Computed values

amorphous SiO2 with a surface F coverage of 4.1 nm⁻², etch step (*O)2SiF2 + H2O(g) → (*O)SiF2(OH) + *OH (H2O breaking the Si-O back bond), at the Si that starts bonded to F at 1.56, F at 1.58, O at 1.60 and O at 1.61 Å, whose 1.61 Å bond breaks, 1.45 nm² cell / transition-state theory on rev-vdW-DF2//r²SCAN+rVV10 (remark: r2SCAN+rVV10 missed its lab check on barriers; one patch of a glass that a learned potential made; one site of one small amorphous model; the surface is metastable, as it has a lower form) / log10 of the reaction rate per free site in s⁻¹ from the gas phase at 1 Torr and 25 °C: -10.5 / log10 of the reaction rate per free site in s⁻¹ from the gas phase at 1 Torr and 250 °C: -5.0 / log10 of the reaction rate per free site in s⁻¹ from the gas phase at 1 Torr and 600 °C: -2.0 / log₁₀ of the surface reaction rate constant k (s⁻¹) from the adsorbed state at 25 °C: -5.2 / log₁₀ of the surface reaction rate constant k (s⁻¹) from the adsorbed state at 250 °C: 1.9 / log₁₀ of the surface reaction rate constant k (s⁻¹) from the adsorbed state at 600 °C: 5.7